Calculated properties

When Sc$_5$SiTe$_4$ (space group No. 87) is calculated with PET-OMAD-S (machine-learned potential), the energy of formation is -1.16 eV/atom.

We ran mBEEF on Cu$_4$IrTi (space group No. 216) and found that its energy of formation is -0.17 eV/atom.

We ran r2SCAN+rVV10 on YCuSTe (space group R-3m) and found that its energy of formation is -1.34 eV/atom.

We ran SevenNet-l3i5 (machine-learned potential) on Sn$_4$NiPd (space group No. 123) and found that its energy of formation is -0.28 eV/atom.

When BiInF6 (space group R-3) is calculated with DFT-r2SCAN, the energy of formation is -2.66 eV/atom.

When Ni$_9$Fe$_2$Si (space group No. 123) is calculated with optB88-vdW (remark: doubtful: it includes the strain energy of another functional's geometry), the energy of formation is -0.16 eV/atom.

When a two-dimensional structure of Sn$_2$HfS$_6$ is calculated with DFT (LDA) (remark: doubtful: it includes the strain energy of another functional's geometry), the energy of formation is -0.82 eV/atom.

We ran PET-OMat-S (machine-learned potential) on MoRu4Ge3 (space group I4/mmm) and found that its energy of formation is -0.07 eV/atom.

We ran WC on AlIn$_4$N$_5$ (space group No. 8) (remark: doubtful: it includes the strain energy of another functional's geometry) and found that its energy of formation is -0.39 eV/atom.

We ran PET-OMat-S+D3(BJ) (machine-learned potential) on Hf4Ni4TlInSb2 (space group I-4) and found that its energy of formation is -0.52 eV/atom.

We ran SCAN+rVV10 on SnZnBa$_2$ (space group No. 44) (remark: doubtful: it includes the strain energy of another functional's geometry) and found that its energy of formation is -0.49 eV/atom.

We ran PET-OMAD-S (machine-learned potential) on Pb2CdSSe2 (space group I4mm) and found that its energy of formation is -0.50 eV/atom.

When Ta2MoO6 (space group P-31m) is calculated with DFT-r2SCAN, the energy of formation is -2.55 eV/atom.

We ran DFT-PBEsol on NbZr$_2$B$_4$ (space group No. 71) and found that its energy of formation is -0.84 eV/atom.

When Sr3FeBi2O9 (space group P-3m1) is calculated with DFT-r2SCAN, the energy of formation is -2.00 eV/atom.

When Nb$_2$SSi (space group No. 194) is calculated with MS2, the energy of formation is -0.48 eV/atom.

When Si$_2$Te$_3$ (silicon telluride) (space group No. 162) is calculated with rev-vdW-DF2, the energy of formation is 0.02 eV/atom. Measurements on Si2Te3 (P-31c) find a formation enthalpy of -18.6 kcal/mol (298 K).

We ran DFT-PBEsol on Hg$_3$Mg$_2$SeTe$_4$ (space group No. 71) and found that its energy of formation is -0.39 eV/atom.

We ran rev-vdW-DF2 on Al$_2$Li$_2$Se$_3$Te (space group No. 6) and found that its energy of formation is -0.84 eV/atom.

We ran DFT-r2SCAN on WNb$_3$Ta$_4$ (space group No. 123) and found that its energy of formation is -0.02 eV/atom.

When Zn$_2$WZr$_5$ (space group No. 139) is calculated with DFT-r2SCAN, the energy of formation is -0.06 eV/atom.

When SrVSbO6 (space group P-1) (P-1 order with 33% unlike pairs) is calculated with DFT-PBEsol, the energy of formation is -2.28 eV/atom.

When Ca7As3O2 (space group I4/mmm) is calculated with DFT-r2SCAN, the energy of formation is -1.89 eV/atom.

We ran DFT (LDA) on CoVHfSi$_2$ (space group No. 119) (remark: doubtful) and found that its energy of formation is -0.02 eV/atom.